Calculated properties

With r²SCAN and r²SCAN+rVV10, we obtain for TiP2Se6 (R3) (remark: signs depend on the cell's orientation) an ions' part of the Pockels coefficient (r22) of -2.24 pm/V, an ions' part of the Pockels coefficient (r33) of -0.02 pm/V, an ions' part of the Pockels coefficient (r41) of 0.46 pm/V, an ions' part of the Pockels coefficient (r13) of 0.08 pm/V, an ions' part of the Pockels coefficient (r11) of -0.05 pm/V and an ions' part of the Pockels coefficient (r51) of 0.01 pm/V.
Calculations on MgZnO2 (Pna21) with r²SCAN (remark: signs depend on the cell's orientation) yield an ions' part of the Pockels coefficient (r33) of -1.35 pm/V, an ions' part of the Pockels coefficient (r23) of 0.73 pm/V, an ions' part of the Pockels coefficient (r13) of 0.62 pm/V, an ions' part of the Pockels coefficient (r42) of 0.47 pm/V and an ions' part of the Pockels coefficient (r51) of 0.46 pm/V.
With r²SCAN, we obtain for rhombohedral BiScIn2O6 (#146) (remark: signs depend on the cell's orientation) an ions' part of the Pockels coefficient (r13) of -1.81 pm/V, an ions' part of the Pockels coefficient (r33) of 1.14 pm/V, an ions' part of the Pockels coefficient (r22) of -1.08 pm/V, an ions' part of the Pockels coefficient (r11) of 0.71 pm/V, an ions' part of the Pockels coefficient (r51) of 0.51 pm/V and an ions' part of the Pockels coefficient (r41) of 0.19 pm/V.
With r²SCAN, we obtain for orthorhombic LaY7O12 (#24) (remark: signs depend on the cell's orientation) an ions' part of the Pockels coefficient (r52) of -0.21 pm/V, an ions' part of the Pockels coefficient (r63) of -0.14 pm/V and an ions' part of the Pockels coefficient (r41) of -0.08 pm/V.
Calculations on orthorhombic WMoO6 (#38) with r²SCAN (remark: signs depend on the cell's orientation) yield an ions' part of the Pockels coefficient (r33) of -1.80 pm/V, an ions' part of the Pockels coefficient (r51) of 1.14 pm/V, an ions' part of the Pockels coefficient (r23) of -0.99 pm/V, an ions' part of the Pockels coefficient (r42) of -0.95 pm/V and an ions' part of the Pockels coefficient (r13) of -0.36 pm/V.
Calculations on orthorhombic SrLaAl3O7 (#35) with r²SCAN (remark: signs depend on the cell's orientation) yield an ions' part of the Pockels coefficient (r51) of -0.28 pm/V, an ions' part of the Pockels coefficient (r23) of 0.16 pm/V, an ions' part of the Pockels coefficient (r33) of 0.15 pm/V, an ions' part of the Pockels coefficient (r42) of 0.00 pm/V and an ions' part of the Pockels coefficient (r13) of 0.10 pm/V.
Calculations on tetragonal AgGeBO4 (#82) with r²SCAN (remark: signs depend on the cell's orientation) yield an ions' part of the Pockels coefficient (r13) of -0.19 pm/V, an ions' part of the Pockels coefficient (r51) of -0.13 pm/V, an ions' part of the Pockels coefficient (r63) of 0.55 pm/V and an ions' part of the Pockels coefficient (r41) of -0.07 pm/V.
Calculations on monoclinic K2SmP2S7 (#5) with r²SCAN and r²SCAN+rVV10 (remark: signs depend on the cell's orientation) yield an ions' part of the Pockels coefficient (r22) of -0.39 pm/V, an ions' part of the Pockels coefficient (r61) of 0.05 pm/V, an ions' part of the Pockels coefficient (r41) of 0.52 pm/V, an ions' part of the Pockels coefficient (r12) of -0.37 pm/V, an ions' part of the Pockels coefficient (r52) of 0.20 pm/V and an ions' part of the Pockels coefficient (r32) of 0.01 pm/V.
Calculations on SnB4S7 (Pmn21) with r²SCAN (remark: signs depend on the cell's orientation) yield an ions' part of the Pockels coefficient (r33) of 2.77 pm/V, an ions' part of the Pockels coefficient (r13) of 0.18 pm/V, an ions' part of the Pockels coefficient (r23) of -0.09 pm/V, an ions' part of the Pockels coefficient (r51) of 0.68 pm/V and an ions' part of the Pockels coefficient (r42) of 0.71 pm/V.
Calculations on monoclinic LaSnF7 (#4) with r²SCAN (remark: signs depend on the cell's orientation) yield an ions' part of the Pockels coefficient (r32) of -0.47 pm/V, an ions' part of the Pockels coefficient (r12) of -0.43 pm/V, an ions' part of the Pockels coefficient (r43) of -0.25 pm/V, an ions' part of the Pockels coefficient (r52) of -0.22 pm/V, an ions' part of the Pockels coefficient (r61) of -0.13 pm/V and an ions' part of the Pockels coefficient (r22) of -0.16 pm/V.
Calculations on monoclinic ZnIn2Se2S2 (#5) with r²SCAN and r²SCAN+rVV10 (remark: signs depend on the cell's orientation) yield an ions' part of the Pockels coefficient (r12) of 1.20 pm/V, an ions' part of the Pockels coefficient (r32) of -0.88 pm/V, an ions' part of the Pockels coefficient (r61) of 0.21 pm/V, an ions' part of the Pockels coefficient (r43) of -0.66 pm/V, an ions' part of the Pockels coefficient (r41) of -0.24 pm/V and an ions' part of the Pockels coefficient (r22) of -0.12 pm/V.
Calculations on Mg2Cd3TeS4 (I-4m2) with r²SCAN and r²SCAN+rVV10 (remark: signs depend on the cell's orientation) yield an ions' part of the Pockels coefficient (r13) of 0.51 pm/V and an ions' part of the Pockels coefficient (r51) of 0.23 pm/V.
With r²SCAN and r²SCAN+rVV10, we obtain for Sr4Bi2O (I4mm) (remark: signs depend on the cell's orientation) an ions' part of the Pockels coefficient (r13) of 2.66 pm/V, an ions' part of the Pockels coefficient (r51) of 0.65 pm/V and an ions' part of the Pockels coefficient (r33) of -0.29 pm/V.
Calculations on hexagonal BN (#187) with r²SCAN and r²SCAN+rVV10 (remark: signs depend on the cell's orientation) yield an ions' part of the Pockels coefficient (r22) of 1.22 pm/V.
Calculations on monoclinic TeSe2 (#4) with r²SCAN and r²SCAN+rVV10 (remark: signs depend on the cell's orientation) yield an ions' part of the Pockels coefficient (r22) of 19.6 pm/V, an ions' part of the Pockels coefficient (r32) of -0.29 pm/V, an ions' part of the Pockels coefficient (r12) of 4.15 pm/V, an ions' part of the Pockels coefficient (r52) of 4.25 pm/V, an ions' part of the Pockels coefficient (r61) of 2.30 pm/V and an ions' part of the Pockels coefficient (r41) of 1.65 pm/V.
Calculations on monoclinic YHfF7 (#4) with r²SCAN (remark: signs depend on the cell's orientation) yield an ions' part of the Pockels coefficient (r22) of 0.48 pm/V, an ions' part of the Pockels coefficient (r32) of 0.21 pm/V, an ions' part of the Pockels coefficient (r12) of -0.14 pm/V, an ions' part of the Pockels coefficient (r43) of 0.11 pm/V, an ions' part of the Pockels coefficient (r52) of 0.05 pm/V and an ions' part of the Pockels coefficient (r61) of 0.04 pm/V.
Calculations on orthorhombic BaCaMgSb2 (#36) with r²SCAN and r²SCAN+rVV10 (remark: signs depend on the cell's orientation) yield an ions' part of the Pockels coefficient (r33) of 1.62 pm/V, an ions' part of the Pockels coefficient (r51) of 0.10 pm/V, an ions' part of the Pockels coefficient (r13) of -0.27 pm/V, an ions' part of the Pockels coefficient (r42) of -0.31 pm/V and an ions' part of the Pockels coefficient (r23) of -0.24 pm/V.
Calculations on orthorhombic Be4Si2O7(OH)2 (#36) with r²SCAN (remark: signs depend on the cell's orientation) yield an ions' part of the Pockels coefficient (r33) of 0.87 pm/V, an ions' part of the Pockels coefficient (r23) of 0.31 pm/V, an ions' part of the Pockels coefficient (r13) of 0.25 pm/V, an ions' part of the Pockels coefficient (r42) of -0.05 pm/V and an ions' part of the Pockels coefficient (r51) of -0.02 pm/V.
With r²SCAN, we obtain for rhombohedral HfZrRh2Sb2 (#160) (remark: signs depend on the cell's orientation) an ions' part of the Pockels coefficient (r33) of -1.39 pm/V, an ions' part of the Pockels coefficient (r22) of 0.98 pm/V, an ions' part of the Pockels coefficient (r13) of 0.70 pm/V and an ions' part of the Pockels coefficient (r51) of 0.70 pm/V.
With r²SCAN, we obtain for orthorhombic Ca2ScGaS5 (#36) (remark: signs depend on the cell's orientation) an ions' part of the Pockels coefficient (r42) of -0.67 pm/V, an ions' part of the Pockels coefficient (r13) of 0.43 pm/V, an ions' part of the Pockels coefficient (r51) of 0.17 pm/V, an ions' part of the Pockels coefficient (r23) of 0.20 pm/V and an ions' part of the Pockels coefficient (r33) of 0.16 pm/V.
Calculations on tetragonal CdGeN2 (#122) with r²SCAN (remark: signs depend on the cell's orientation) yield an ions' part of the Pockels coefficient (r41) of 0.51 pm/V and an ions' part of the Pockels coefficient (r63) of 0.18 pm/V.
With r²SCAN, we obtain for magnesiotaaffeite-2N'2S (Mg3BeAl8O16) (remark: signs depend on the cell's orientation) an ions' part of the Pockels coefficient (r33) of -0.08 pm/V, an ions' part of the Pockels coefficient (r13) of 0.05 pm/V and an ions' part of the Pockels coefficient (r51) of 0.04 pm/V.
Calculations on MgInGaSe4 (I-4) with r²SCAN and r²SCAN+rVV10 (remark: signs depend on the cell's orientation) yield an ions' part of the Pockels coefficient (r63) of -0.53 pm/V, an ions' part of the Pockels coefficient (r41) of -0.04 pm/V, an ions' part of the Pockels coefficient (r13) of -0.02 pm/V and an ions' part of the Pockels coefficient (r51) of -0.07 pm/V.
With r²SCAN, we obtain for tetragonal Cu6TaNbS8 (#115) (remark: signs depend on the cell's orientation) an ions' part of the Pockels coefficient (r51) of -0.10 pm/V and an ions' part of the Pockels coefficient (r13) of -0.11 pm/V.